When HCOOH* dissociation to HCOO* and H* on the Ru(0001) surface with 1.3 preadsorbed EtCp ligands per nm² (1.59 nm² cell) is calculated with rev-vdW-DF2 (remark: not checked against measurements), the reaction energy with each species adsorbed separately is -1.20 eV.